Q: What does ωB97M-V/SMD//B3LYP-D4 give for the third TS for oxidizing the In-P bond of the In(OH)2(H2O)-PH2 model of InP with H2O2 in aqueous solution (2 further explicit waters, etchant at 1 mol/L, multistep oxidation; at this point: 2 H transfers)?
A: The In-P Wiberg bond order (bond to the leaving group) is 0.69, the intrinsic atomic orbital charge on the central In is 1.40 e and the intrinsic atomic orbital charge on the leaving P is 0.87 e.

Task: estimate the HSE06 ΔSCF on r2SCAN+rVV10 geometries result for a C atom (bonded to H, 2 C and Co; one of 5 alike) of intact adsorbed CoCp(CO)2 on dried non-crystalline SiO2 with strained, surface-exposed Si and free OH at an areal density of 1.4 nm⁻² (0.69 nm⁻² coverage) (remark: not checked against measurements; one small patch, and a learned potential made the glass; the surface is metastable, as it has a lower form; at best metastable, as a reacted form is lower).
Answer: core-level C 1s binding-energy shift (relative to C bonded to H, 2 C and Co in gaseous CoCp(CO)2) 0.86 eV